Simulation summary

triclinic Sr$_2$Pb$_4$O$_4$Br$_3$Cl (space group P1) / r²SCAN+rVV10 / formation energy: -1.90 eV/atom
trigonal rubidium cadmium indium bromide (RbCdInBr$_6$) (space group P312) / MACE-MPA-0+D3(BJ) (machine-learned potential) / formation energy: -1.34 eV/atom
cubic Mo$_{12}$Co$_3$Ir intermetallic (space group Fm$\bar{3}$) / DFT-PBEsol / formation energy: 0.02 eV/atom
CoPd (space group P-3m1) / PET-OMat-S (machine-learned potential) / formation energy: 0.07 eV/atom